Computed values

r²SCAN predicts that PaPdP2 [I4/mmm, #139] has an occupied P 3p band center relative to the Fermi level of -3.57 eV.
r2SCAN+rVV10 predicts that ordered Sn2SbTe0.5Se0.5 [Fmm2, #42] has an occupied Sb 5p band center relative to the Fermi level of -3.00 eV, a Te 5s PDOS per atom integrated over occupied states of 1.8, an occupied Te 5s band center relative to the Fermi level of -11.79 eV, a Te 5p PDOS per atom integrated over occupied states of 4.2, an occupied Te 5p band center relative to the Fermi level of -3.37 eV and a Se 4p PDOS per atom integrated over occupied states of 4.5.
r²SCAN gives GdCo2SiC [Cmcm, #63] an occupied Si 3p band center relative to the Fermi level of -3.69 eV, a C 2p PDOS per atom integrated over occupied states of 3.1 and an occupied C 2p band center relative to the Fermi level of -4.17 eV.
r2SCAN+rVV10 gives La4GeBiSe2 [P2/m, #10] an occupied Se 4p band center relative to the Fermi level of -4.06 eV.
r2SCAN+rVV10 predicts that ordered Y3BiTe0.5Se1.5 [C2/m, #12] has an occupied Te 5s band center relative to the Fermi level of -12.69 eV, a Te 5p PDOS per atom integrated over occupied states of 4.6, an occupied Te 5p band center relative to the Fermi level of -4.30 eV, a Se 4p PDOS per atom integrated over occupied states of 4.6 and an occupied Se 4p band center relative to the Fermi level of -5.24 eV.
r2SCAN+rVV10 predicts that TlAg2SnCl8 [P-1, #2] has an occupied Sn 5s band center relative to the Fermi level of -9.33 eV, a Sn 5p PDOS per atom integrated over occupied states of 1.7, a Cl 3p PDOS per atom integrated over occupied states of 5.4 and an occupied Cl 3p band center relative to the Fermi level of -3.18 eV.
r²SCAN predicts that La2Co3NiP4 [P-4m2, #115] has an occupied Ni 3d band center relative to the Fermi level of -2.11 eV, a P 3p PDOS per atom integrated over occupied states of 3.7 and an occupied P 3p band center relative to the Fermi level of -4.18 eV.
r2SCAN+rVV10 predicts that SnIrS4 [C2/m, #12] has an occupied S 3p band center relative to the Fermi level of -2.92 eV.
r2SCAN+rVV10 predicts that ordered PuI0.5Br1.5 [C2/m, #12] has an occupied Br 4p band center relative to the Fermi level of -4.90 eV.
r2SCAN+rVV10 gives Ag5Bi2Br12 [P-1, #2] an occupied Br 4p band center relative to the Fermi level of -2.66 eV.
r2SCAN+rVV10 gives La4GeP2 [Cmcm, #63] an occupied Ge 4p band center relative to the Fermi level of -1.35 eV, a P 3p PDOS per atom integrated over occupied states of 3.7 and an occupied P 3p band center relative to the Fermi level of -2.58 eV.
r²SCAN predicts that Ba2MnNbS6 [R-3m, #166] has an occupied S 3p band center relative to the Fermi level of -2.80 eV.